Simulation summary

compound & space group & case & theory & mean atomic volume [Å3/atom] \\
\hline
rhombohedral Te2Zr & R-3m & uniaxial strain ∥ [11-20]: +2.4% & rVV10 & 32.8 \\